Calculated properties

| formula | space group | case | functional | result |
|---|---|---|---|---|
| Ba5Ga2Al3Sn | P-6m2 | - | HSE12 | elastic stiffness coefficient c33 68.30 GPa; elastic stiffness coefficient c44 23.05 GPa; VRH Poisson's ratio 0.202 |
| La3NiIn5 | P31m | substitutional tin impurity at the indium site (Sn_In) (9-fold site), 1 in 15 | r2SCAN meta-GGA | electronic density of states near the Fermi level (within about 0.4 eV) 0.504 states/eV per atom |
| ordered W0.5Mo0.5 | Cmme | - | r2SCAN meta-GGA | lattice parameter along the a axis 3.162 Å; b 4.485 Å; unit-cell parameter c 8.932 Å; calculated density 14.67 g/cm³; mean NN distance 2.733 Å; separation of the closest pair of atoms 2.730 Å |
| Y3ScIr4(110) slab | P4/mmm | 6.9 Å film | HSE06 hybrid DFT | calculated band-gap energy 0.00 eV |